* atomic hydrogen adsorbed on iridium (100): rev-vdW-DF2 (remark: this method missed its lab check) formation energy w.r.t. H2 gas -0.64 eV
* CH2OH adsorbed on Ru(10-15) precovered with 2.4 Me-amd per nm², 1.69 nm² cell, Me-amd: N,N'-dimethylacetamidinate: optB88-vdW//rev-vdW-DF2 (remark: the same calculation in rev-vdW-DF2 missed its lab check on clean surfaces) formation energy relative to CH4(g), H2O(g) and H2(g) 0.80 eV
* polar-face SiO2/4H-SiC structure with one C atom near the interface replaced by O, 0.5 Å into the 4H-SiC from interface 1, the Si face, (0001), of 4H-SiC against SiO2, at a site bonded to 4 Si, Fermi level at the VBM of 4H-SiC, against O2 molecules and graphite: HSE06 hybrid DFT (remark: one site in one model; its depth differs with its charge; not checked against measurements) E_f (q = +1) -2.48 eV